DFT results

atomic O adsorbed on α-quartz SiO2(10-10) with 7.6 vicinal silanols per nm², coverage of 0.76 × 10¹⁴ cm⁻² | r2SCAN+rVV10 (remark: at best metastable, as a reacted form is lower in r2SCAN+rVV10; a bond of the surface opens) | total Bader charge summed over the adsorbate atoms, net of nuclear charge: -0.86 e | change in vacuum level on adsorption: -0.04 eV | absolute net spin population of the adsorbate from Hirshfeld analysis: 0.00 μ_B
single B-for-Al substitution 4.1 Å under the mixed Al–Co termination of CoAl(110) | rev-vdW-DF2 (remark: this method missed its lab check on pure metals) | formation energy of substitutional B at the Al site relative to BH₃(g) − 3/2 H₂(g) and Al(s): 0.78 eV
ReCoB in Pnma, No. 62, DFT-r2SCAN optimised structure, b0 < a0 < c0 | r2SCAN + spin-orbit coupling | Sharvin conductance per unit area through the (001) plane: 0.413 ×10¹⁵ S/m² | Sharvin conductance per unit area through the (100) plane: 0.325 ×10¹⁵ S/m² | Sharvin conductance per unit area through the (010) plane: 0.655 ×10¹⁵ S/m² | Sharvin conductance per unit area through the (110) plane: 0.592 ×10¹⁵ S/m² | Sharvin conductance per unit area through the (101) plane: 0.364 ×10¹⁵ S/m² | Sharvin conductance per unit area through the (011) plane: 0.609 ×10¹⁵ S/m²
NMe3 adsorbed on bare Ge(100), with buckled dimers (p(2×2)), adsorbed as the whole molecule, 0.78 per square nanometre | r2SCAN+rVV10 | shortest bond from adsorbate N to surface Ge: 2.13 Å | maximum adsorption-induced C–N bond length change: 0.028 Å | maximum adsorption-induced C–H bond length change: -0.012 Å
MoSi2 in I4/mmm, Pt on Si's site | optB86b-vdW on r2SCAN geometries (remark: not checked against measurements; may not be converged with the cell's size) | Pt impurity formation energy, referenced to bulk Pt and bulk Si: 2.10 eV
gas-phase DEA reaction N₂H + e⁻ → N₂ + H⁻, parent molecule: diazenyl radical | r2SCAN-D4//ωB97X-D3(BJ) (remark: not checked against measurements; the neutral has a lower form) | minimum energy thermochemically required for the reaction at 0 K: -0.72 eV
formation of the LuCl⁺/Cl⁻ ion pair in electron collisions with free LuCl₂ molecules | CCSD(T)//ωB97X-D3(BJ) (remark: not checked against measurements) | minimum energy thermochemically required for the reaction at 0 K: 7.94 eV
gas-phase dissociative electron attachment e⁻ + CF3CH=CHCF3 → CF3CHCH + CF3⁻, parent molecule: (E)-1,1,1,4,4,4-hexafluoro-2-butene | PBE0-D3(BJ)//ωB97X-D3(BJ) (remark: not checked against measurements) | minimum energy thermochemically required for the reaction at 0 K: 2.99 eV
zinc-blende Ge₀.₅Si₀.₅, P-on-Si substitution (P_Si), ordered model, q = +1, n_def = 1×10²⁰ cm⁻³, without phonon-carrier scattering | HSE06 (partly with r2SCAN force constants) + T-matrix and Boltzmann transport (remark: the same calculation in r2SCAN missed its lab check on dopants that give free carriers; the real, disordered material conducts heat much less well) | average phonon-defect scattering rate at 0.5 THz due to force-constant changes only: 0.00023 ns⁻¹ | average phonon-defect scattering rate at 1 THz due to force-constant changes only: 0.0056 ns⁻¹ | average phonon-defect scattering rate at 1.5 THz due to force-constant changes only: 0.044 ns⁻¹ | average phonon-defect scattering rate at 2 THz due to force-constant changes only: 0.22 ns⁻¹ | average phonon-defect scattering rate at 3 THz due to force-constant changes only: 6.0 ns⁻¹ | average phonon-defect scattering rate at 4 THz due to force-constant changes only: 5.0 ns⁻¹
gas-phase reaction AlH2(EtCp) → AlH2(cyclo[C(CH2)CHCHCHCH]) + CH3 | a collision-limit estimate on ωB97M-V//PBE0-D3(BJ) with Lindemann falloff (remark: not checked against measurements) | log10 of the upper limit to the rate constant in s⁻¹ at 300 °C in 100 Pa of N₂: -11.0
the reaction NH2NH* → NH2* + NH* on Cu(111) | rev-vdW-DF2 (remark: this method missed its lab check) | Ea from the adsorbed reactant: 1.00 eV
Sc at the (10-11)[1-210] symmetric tilt grain boundary in hcp Ru, one solute atom per 0.66 nm² | r2SCAN (remark: this method missed its lab check) | min E_seg vs. substitutional solute in bulk Ru (E_seg < 0: segregation favored): -0.47 eV